First-principles data

compound & case & theory & remark & result \\
\hline
bare tungsten(110) & bis(cyclopentadienyl)dimethylhafnium adsorbed on a full inhibitor layer of (dimethylamino)trimethylsilane (bound by SiMe3(NMe2) → SiC5H14N* + ½ H2; 2.0 per nm²), less one molecule per cell,, surface cell area 1.48 nm² & transition-state theory on rev-vdW-DF2//r2SCAN+rVV10 & not checked against measurements; with estimated vibrations & activation energy for molecular desorption from the Arrhenius equation at 250 °C 1.75 eV; lg(k_des/s⁻¹), molecular desorption, T = 150 °C -0.5; lg(k_des/s⁻¹), molecular desorption, T = 250 °C 3.5; lg(k_des/s⁻¹), molecular desorption, T = 350 °C 6.2 \\
amorphous SiO₂ surface bearing 4.1 OH groups per nm² & (1,3-cyclohexadiene)(p-cymene)ruthenium adsorbed on a full inhibitor layer of bis(dimethylamino)dimethylsilane (bound by SiMe2(NMe2)2 + H* → SiC4H12N* + C2H7N; 2.1 per nm²), surface cell area 1.45 nm² & transition-state theory on optB88-vdW//r2SCAN+rVV10 & not checked against measurements; one patch of a glass that a learned potential made; the slab has a lower form; with estimated vibrations & activation energy for molecular desorption from the Arrhenius equation at 250 °C 1.06 eV; lg(k_des/s⁻¹), molecular desorption, T = 150 °C 6.3; lg(k_des/s⁻¹), molecular desorption, T = 250 °C 8.7; lg(k_des/s⁻¹), molecular desorption, T = 350 °C 10.4 \\
amorphous HfO₂ surface bearing 6.7 OH groups per nm² & dimethylbis(methylcyclopentadienyl)hafnium adsorbed on a full inhibitor layer of bis(dimethylamino)dimethylsilane (bound by SiMe2(NMe2)2 + H* → SiC4H12N* + C2H7N; 1.7 per nm²), less one molecule per cell,, surface cell area 1.19 nm² & transition-state theory on ωB97M-V//r2SCAN+rVV10 & not checked against measurements; one patch of a glass that a learned potential made; with estimated vibrations & activation energy for molecular desorption from the Arrhenius equation at 250 °C 1.33 eV; lg(k_des/s⁻¹), molecular desorption, T = 150 °C 2.5; lg(k_des/s⁻¹), molecular desorption, T = 250 °C 5.6; lg(k_des/s⁻¹), molecular desorption, T = 350 °C 7.6 \\
amorphous Si₃N₄ with surface densities of 4.3 NH₂ and 4.3 NH per nm² & tricarbonyl(trimethylenemethane)ruthenium adsorbed on a full inhibitor layer of acetylacetone (enol) (bound by Hacac + NH2* → C5H7O2* + NH3; 3.4 per nm²), less one molecule per cell,, surface cell area 1.16 nm² & transition-state theory on ωB97M-V//r2SCAN+rVV10 & not checked against measurements; one patch of a glass that a learned potential made; the slab has a lower form; with estimated vibrations & activation energy for molecular desorption from the Arrhenius equation at 250 °C 0.59 eV; lg(k_des/s⁻¹), molecular desorption, T = 150 °C 10.5; lg(k_des/s⁻¹), molecular desorption, T = 250 °C 11.8; lg(k_des/s⁻¹), molecular desorption, T = 350 °C 12.7 \\
bare ruthenium(0001) & (cyclopentadienyl)tris(dimethylamido)hafnium adsorbed on a full inhibitor layer of methanethiol (bound by MeSH → CH3S* + ½ H2; 6.3 per nm²), less one molecule per cell,, surface cell area 1.57 nm² & transition-state theory on r2SCAN+rVV10 & not checked against measurements; with estimated vibrations & activation energy for molecular desorption from the Arrhenius equation at 250 °C 0.67 eV; log10 of the frequency factor for molecular desorption in s⁻¹ at 250 °C 19.1; lg(k_des/s⁻¹), molecular desorption, T = 150 °C 11.1; lg(k_des/s⁻¹), molecular desorption, T = 250 °C 12.7 \\
amorphous Al₂O₃ surface bearing 7.2 OH groups per nm² & PH3 adsorbed, surface cell area 1.11 nm² & transition-state theory on r2SCAN+rVV10 & not checked against measurements; includes a surface proton's move; one patch of a glass that a learned potential made; the slab has a lower form & activation energy for molecular desorption from the Arrhenius equation at 250 °C 0.37 eV; log10 of the frequency factor for molecular desorption in s⁻¹ at 250 °C 14.7; lg(k_des/s⁻¹), molecular desorption, T = 150 °C 10.3; lg(k_des/s⁻¹), molecular desorption, T = 250 °C 11.2; lg(k_des/s⁻¹), molecular desorption, T = 350 °C 11.7; lg(k_des/s⁻¹), molecular desorption, T = 450 °C 12.1 \\
bare Mo(110) & MoCl5 adsorbed on a full inhibitor layer of methanesulfonic acid (bound by MeSO3H → CH3SO3* + ½ H2; 5.9 per nm²), 1.54 nm² cell & transition-state theory on r2SCAN+rVV10 & not checked against measurements; each molecule is taken to wait as the bound ion; the adsorbed precursor is ionized, so this holds only at about one per cell; with estimated vibrations & activation energy for molecular desorption from the Arrhenius equation at 400 °C 1.37 eV; log10 of the frequency factor for molecular desorption in s⁻¹ at 400 °C 16.8; lg(k_des/s⁻¹), molecular desorption, T = 250 °C 3.6; lg(k_des/s⁻¹), molecular desorption, T = 400 °C 6.6; lg(k_des/s⁻¹), molecular desorption, T = 550 °C 8.4 \\
clean TiN(100) & (1-ethyl-1,4-cyclohexadiene)(ethylbenzene)ruthenium adsorbed on a full inhibitor layer of ethanol (bound by EtOH → C2H5O* + ½ H2; 6.7 per nm²), less one molecule per cell,, surface cell area 1.78 nm² & transition-state theory on optB88-vdW//r2SCAN+rVV10 & not checked against measurements; its electronic state is in doubt; with estimated vibrations & activation energy for molecular desorption from the Arrhenius equation at 250 °C 0.86 eV; lg(k_des/s⁻¹), molecular desorption, T = 150 °C 8.8; lg(k_des/s⁻¹), molecular desorption, T = 250 °C 10.8; lg(k_des/s⁻¹), molecular desorption, T = 350 °C 12.1 \\